Computed values

Calculations on the initial complex formed between Sn(CH$_3$O)Cl$_3$ and CH$_3$OH in the gas phase before protolytic cleavage to Sn(CH$_3$O)$_2$Cl$_2$ and HCl (total electron spin 0) with ωB97X-D3(BJ) yield a Sn-Cl internuclear distance for the bond broken in going from reactants to products of 2.30 angstrom, a Sn-Cl MBO (bond broken on reaction) of 0.98, a H-O internuclear distance for the bond broken in going from reactants to products of 0.97 angstrom, a H-O MBO (bond broken on reaction) of 0.93, a distance between the Sn and O atoms that become bonded in the reaction of 2.32 angstrom and a MBO(Sn–O) for the bond formed during the reaction of 0.33.